[HSE06+D3] PbSnP2S6 [P21]: volume = 21.9 Å³/atom
[HSE] F₇O₄Ta₃ [C2/m]: computed least direct gap = 6.09 eV
[VASP (PBEsol)] beryllium-doped GaAs (10^15.5 cm⁻³) codoped with oxygen (10^17.5 cm⁻³) and grown at T = 600 °C with anion share 0.8 (remark: in holes, at the solubility limit): log10 of the doping limit per cm³ = 16.38
[GGA-PBE] AuGeLi₂ (1 1 0) surface [F4̄3m]: surface energy = 0.72 J/m2